DFT results

Task: estimate the DFT-PBE result for rhombohedral Sb (remark: doubtful).
Answer: density of states within about 0.4 eV of the Fermi energy 0.161 states/eV per atom

Task: estimate the DFT-PBE result for TaNb$_3$As$_2$P$_2$ (space group Cm, no. 8) (-1.6% uniaxial deformation along [010]) (remark: without LO-TO splitting).
Answer: highest Γ-point phonon frequency 382 1/cm

Task: estimate the DFT-PBEsol result for Ta$_2$W$_2$CN (space group P2/m, no. 10) (+1.5% uniaxial deformation along [100]).
Answer: mean atomic volume 12.8 A^3/atom

Task: estimate the Stillinger-Weber (force field) result for Hg$_8$S$_4$Te$_3$Se (space group P3m1, no. 156).
Answer: minimum optical phonon frequency ω$_{min}$ at the Γ point (imaginary modes negative) 34.14 1/cm

Task: estimate the PET-OMat-S (machine-learned potential) result for VNbO$_4$ (space group Cmmm, no. 65) (+1% isotropic strain within the (001) plane).
Answer: strain-induced change in total energy 2.070 meV per atom and average in-plane normal stress (+ tensile, − compressive) 2.799 GPa

Q: What does DFT (r2SCAN) give for Cd4SSeTe2 (space group P3m1)?
A: The mean atomic volume is 31.1 A^3/atom.

Q: What does DFT (r2SCAN) give for ScRuLa₂O₆ (space group No. 87) (on the lattice of La2RuAlO6)?
A: The magnetic moment per atom is 0.10 μ_B/atom.

Task: estimate the r2SCAN+rVV10 result for Hf$_3$ZrS$_6$Se$_2$ (space group Pm, no. 6) (+4.5% isotropic strain within the (001) plane).
Answer: average electron effective mass 0.66 mₑ

Task: estimate the DFT-PBEsol result for FePb$_2$TaO$_6$ (space group Fm-3m, no. 225).
Answer: mean atomic volume 12.7 A^3/atom

Q: What does SevenNet-l3i5 (machine-learned potential) give for Au$_2$PdIn (space group P3m1, no. 156)?
A: The elastic modulus C$_{44}$ is 32.50 GPa, the isotropic Poisson ratio (VRH) is 0.414, the longitudinal sound speed in the polycrystalline material is 2.945 km s⁻¹, the polycrystalline shear wave velocity is 1.128 km s⁻¹ and the Θ$_D$ (elastic) is 143.7 K.

Q: What does DFT-PBEsol give for Pb2SSe (space group P-4m2)?
A: The ΔE$_f$ is -0.28 eV/atom.

Q: What does GFN1-xTB (tight binding) give for ordered Sn$_{0.2}$Si$_{0.8}$C (space group R3m, no. 160) (+3.6% isotropic strain within the (11-20) plane) (remark: doubtful)?
A: The average electron effective mass is 0.76 mₑ.

Task: estimate the hybrid DFT (HSE06) result for a sheet of ordered W$_{0.5}$Mo$_{0.5}$Te$_2$.
Answer: E$_{vac}$ − E$_{CBM}$ 3.47 eV

Q: What does DFT-PBEsol give for AuAgHg$_2$ (space group Fm-3m, no. 225)?
A: The minimum optical phonon frequency ω$_{min}$ at the Γ point (imaginary modes negative) is 79.16 1/cm.

Task: estimate the MACE-MPA-0 (machine-learned potential) result for RuCoNiSi$_6$ (space group Imm2, no. 44).
Answer: bulk modulus B 170 GPa

Q: What does WC give for HfNbC$_2$ (space group P4/mmm, no. 123)?
A: The density of states within about 0.2 eV of the Fermi energy is 0.298 states/eV per atom and the average Fermi velocity is 7.068 10⁵ m/s.

Task: estimate the PET-OMAD-S (machine-learned potential) result for CdHgSeTe (space group P3m1).
Answer: bulk modulus B 45 GPa

Task: estimate the PET-OMAD-S (machine-learned potential) result for Ga$_3$PAs$_2$ (space group Imm2, no. 44) (-2.25% [001] uniaxial strain, lateral dimensions fixed).
Answer: minimum optical phonon frequency ω$_{min}$ at the Γ point (imaginary modes negative) 68.72 1/cm

Task: estimate the hybrid DFT (HSE06) result for a sheet of BiSbSe$_3$ (both in-plane lattice constants changed by +1%) (remark: doubtful).
Answer: ionization energy 6.02 eV

Q: What does DFT (LDA) give for Ti$_2$RuIrO$_8$ (space group Cmm2, no. 35) (-1% uniaxial deformation along [010])?
A: The density of states within about 0.4 eV of the Fermi energy is 0.457 states/eV per atom and the largest atomic spin magnetic moment is 0.002 μ_B.

Q: What does DFT-PBEsol give for CdVAsO6 (space group P-1)?
A: The D$_{calc}$ is 5.307 g cm⁻³, the mean distance to the closest neighbouring atom is 1.804 Å, the unit-cell parameter a is 4.957 Å, the lattice parameter b is 6.718 Å, the lattice constant c is 7.139 Å and the average As-site bond length (6 nearest neighbors) is 1.873 Å.

Task: estimate the PBE+D3 result for In2GaAlSe6 (space group R3).
Answer: mean atomic volume 23.8 A^3/atom

Task: estimate the DFT (LDA) result for SnO$_2$ (space group Fd-3m, no. 227) (constrained to the TiO$_2$ lattice) (remark: without LO-TO splitting).
Answer: highest Γ-point phonon frequency 1266 1/cm
As measured, unstrained SnO2 (rutile, P42/mnm) has a highest zone-centre phonon of 776 cm⁻¹ (single crystal, B2g, Raman).

Q: What does MACE-MPA-0 (machine-learned potential) give for MnCuZnAl (space group P4mm, no. 99) (under 4 GPa)?
A: The mean atomic volume is 12.8 A^3/atom.